Simulation summary

crystal  symmetry  system  functional  result
NV⁻ in diamond with cap Si  -  -  VASP (PBE)  zero-field splitting D 2828 MHz; contact coupling a of ¹³C at C1 97.8 MHz; dipolar coupling b of ¹³C at C1 29.7 MHz
Cd knocked out of GaAs at −2% strain  -  -  PBEsol  energy of the Frenkel pair 3.25 eV
rhombohedral C1 I2 Sc2  R-3m  -  r2SCAN+rVV10  volume 23.1 Å³/atom
orthorhombic Ni1 O3 Sr2  Immm  -  r2SCAN+U  magnetic moment 0.00 μB/atom
CuBe2  Fd-3m  -  PBE  volume 9.0 Å³/atom
orthorhombic Hf1 O4 Sr2  Pbca  -  DD-r2SCANH with spin-orbit coupling  computed band gap 6.92 eV
tetragonal Cu1 I2 Tl1  I-4m2  -  HSE06+D3  magnetic moment 0.00 μB/atom
monoclinic Ba3 Hf1 O9 Ti2  Cm  -  HSE06  computed least direct gap 3.87 eV
orthorhombic CsOH (cesium hydroxide)  Pnma  -  HSE06  computed least direct gap 4.95 eV
crystal of CuGaSe2 grown at anion share 1, copper share 0.75 and a temperature of 950 °C, with lithium doping of 10^18.8 per cm³  -  -  HSE (33% exact exchange) defect energies with mass action  log10 of the holes per cm³ 19.66; log10 of the compensating charge per cm³ 17.87; supersaturation -0.743 eV
CsNaPd4P4  P4/mmm  (001) surface  r2SCAN  work function 1.18 eV
orthorhombic Ba1 Bi1 I1 O2  Cmcm  -  r2SCAN  density 6.56 g/cm³; energy above competing phases -75 meV/atom; cohesive energy 4.27 eV/atom